r2SCAN+rVV10 run on Y5IrTe4 (I4/mmm) finished: mean Bader charge (Y) = 1.66 e, mean Bader charge (Ir) = -2.36 e, mean Bader charge (Te) = -1.48 e
DFT (r2SCAN) run on Co2MnNPt (P4/mmm, #123) finished: mean Bader charge (Mn) = 1.14 e, mean Bader charge (Co) = 0.68 e, mean Bader charge (Pt) = -1.06 e, mean Bader charge (N) = -1.44 e
DFT (r2SCAN) run on Hf5La (P-62m, #189) finished: mean Bader charge (La) = 0.59 e, mean Bader charge (Hf) = -0.12 e
DFT (r2SCAN) run on RuRh2 (I4/mmm) finished: mean Bader charge (Ru) = 0.19 e, mean Bader charge (Rh) = -0.09 e
r2SCAN+rVV10 run on C20H20O6 (P-1) finished: mean Bader charge (C) = 0.25 e, mean Bader charge (H) = 0.12 e, mean Bader charge (O) = -1.22 e
DFT (r2SCAN) run on La8MgNi2Al (Imm2) finished: mean Bader charge (La) = 0.63 e, mean Bader charge (Mg) = -0.03 e, mean Bader charge (Ni) = -1.64 e, mean Bader charge (Al) = -1.71 e
DFT (r2SCAN) run on In3MgRhSc (Pmma, #51) finished: mean Bader charge (Sc) = 1.48 e, mean Bader charge (Mg) = 1.55 e, mean Bader charge (Rh) = -1.59 e, mean Bader charge (In) = -0.48 e
r2SCAN+rVV10 run on C4H14Br4N2Pb (P-1, #2) finished: mean Bader charge (N) = -1.13 e, mean Bader charge (H) = 0.23 e, mean Bader charge (Pb) = 1.19 e, mean Bader charge (C) = 0.14 e, mean Bader charge (Br) = -0.68 e